Computed values

## GaAlAs2 (P-3m1), (11-20) surface, 11.2 Å film
HSE06 results
average DOS within approximately ±0.2 eV of the Fermi level: 0.305 states/eV per atom

## HfZr2N (Cmc21), neutral N vacancy, 32-atom cell
PBEsol results
average DOS within approximately ±0.4 eV of the Fermi level: 0.709 states/eV per atom

## NbWTe₄ (#8)
vdW-DF2 results
average DOS within approximately ±0.2 eV of the Fermi level: 0.543 states/eV per atom

## MgZn₃Se₂Te₂ (#35)
PBEsol results
Voigt–Reuss–Hill shear modulus: 21.45 GPa
polycrystalline Young's modulus (Hill): 56.57 GPa
VRH Poisson's ratio: 0.318
polycrystalline longitudinal sound velocity: 4.002 km s⁻¹
isotropic aggregate VS: 2.066 km s⁻¹
ΘD (elastic): 232.0 K

## Rb₃KZn₂Ge₂ (#6), neutral germanium-site vacancy (V_Ge) (site 2 of 2), 32-atom cell, from the pure elements
PBEsol results
E_form: 1.8 eV

## YSeO₃F (#14), hydrogen-on-oxygen substitution (H_O) (3-fold site), 1 in 12
HSE06 results
lattice parameter a: 6.608 Å
b lattice parameter: 7.013 Å
unit-cell edge length c: 7.213 Å
mean shortest interatomic distance from the doping site: 2.223 Å
relative change in volume per atom: 0.973 %

## YNbIr₂Sb₂ (#31), (1 1 0) surface plane, 8.0 Å film
PBEsol results
surface energy per unit area: 1.9 J m-2

## Mg2Sc6N (Fm-3m), (111) surface, 5.2 Å film
HISS results
electron work function: 3.7 eV

## La2ScRh4P3 (P-4m2), neutral La vacancy, 30-atom cell, from the pure elements
PET-OMat-S (machine-learned potential) results
E_form: 3.5 eV

## BaPt₄Al₄ (#87), (1 0 1) surface plane, 8.2 Å film
BEEF-vdW results
remark: doubtful
average DOS within approximately ±0.2 eV of the Fermi level: 0.421 states/eV per atom

## TaVFe₄ (#216)
HSE06 results
average DOS within approximately ±0.4 eV of the Fermi level: 0.298 states/eV per atom
spin polarization near EF: 27.18 %
max. atomic spin moment ms: 2.635 μ_B

## Sn₄Si₄C₃Ge₅ (#1), arsenic-on-germanium substitution (As_Ge) (site 1 of 5), 1 in 10
HSE06 results
average DOS within approximately ±0.4 eV of the Fermi level: 0.103 states/eV per atom